Formula  Symmetry  Case  experiment  Method  Remark  Surface energy [J/m²]
TaTiRu2  P4/mmm  (110) face, film 4.4 angstroms in thickness  -  r2SCAN  doubtful: it includes the strain energy of another functional's geometry  2.35
MoPt2-type VNi2  -  (110) face, film 8.1 angstroms in thickness  -  PBEsol  -  2.62
B3 ZnO  -  (110) face, film 9.7 angstroms in thickness  -  LDA  doubtful: it includes the strain energy of another functional's geometry  1.19
PtNiGeSi  P4mm  (110) surface, 9.4 Å film  -  PBEsol  -  0.85
Mo3CrN4  P-3m1  (10-10) face, film 12.2 angstroms in thickness  -  RPBE  doubtful: it includes the strain energy of another functional's geometry  1.86
BaCr2As2  I4/mmm  (101) surface, 7.6 Å film  -  SevenNet-0 (machine-learned potential)  not the ground state  0.47
quartz (SiO2)  P3221  (0001) face, film 5.5 angstroms in thickness  SiO2 (quartz, P3121): mean surface energy 0.78 J/m² (powder)  MACE-MPA-0 (machine-learned potential)  -  2.20
Si2CGe  P63mc  (10-10) face, film 11.8 angstroms in thickness  -  SevenNet-0 (machine-learned potential)  -  0.40
CoTe2  Pnnm  (010) face, film 12.4 angstroms in thickness  -  PET-MAD-S 1.6 (machine-learned potential)  -  0.37
SrNi2Ge2  I4/mmm  (101) surface, 7.7 Å film  -  PET-OMat-S (machine-learned potential)  -  0.90
Mg3Zn2O5  I4/mmm  (110) face, film 8.6 angstroms in thickness  -  PBE  -  0.75
B2 CoFe  Pm-3m  (110) surface, 15.8 Å film  -  PBEsol  -  2.62